First-principles data

r²SCAN+rVV10 gives Cs2SnHg2Te4 [C2/m] a cell volume per atom of 37.4 Å^3/atom.

PET-OMat-S (machine-learned potential) gives PdNi₄S₈ [F4̄3m] a cell volume per atom of 17.0 Å^3/atom.